formula  symmetry  theory  result
RhNb₃S₆  P6₃22, hexagonal  DFT (r2SCAN)  mean Bader basin volume (Rh) 14.2 Å³; mean Bader basin volume (Nb) 13.1 Å³; mean Bader basin volume (S) 20.2 Å³
Mg₁₅Co  P-6m2, hexagonal  DFT (r2SCAN)  electrons per atom (filled shells, Co 3d) 7.8; band centre from the Fermi level (filled shells, Co 3d) -2.31 eV
Rh₂HfGa  Fm-3m, cubic  DFT (r2SCAN)  formation energy -0.9 eV per atom
Hf6RuIn2  P-62m  DFT (r2SCAN)  states at Fermi level with spin-orbit coupling 0.98 per eV per atom
Ba₃Sn₂VO₉  C2/m, monoclinic  r2SCAN+U  mean spins with what they induce (V) 1 μB
Cs2MnNpO6  I4/mmm  r2SCAN+U  formation energy -2.2 eV per atom
Ba₂Cu₃  R-3m, rhombohedral  DFT (r2SCAN)  width of hyperbolic range 0.00 eV; mean interband ε2 from 800 to 2500 nm 28
Ba₂PdGa₇  P-4m2, tetragonal  DFT (r2SCAN)  reflectance (450 nm) 58 %; reflectance (550 nm) 60 %; reflectance (633 nm) 60 %; reflectance (650 nm) 60 %